Computed values

DFT (r2SCAN) gives GaO (Pbca) an enthalpy of formation of -1.77 eV per atom.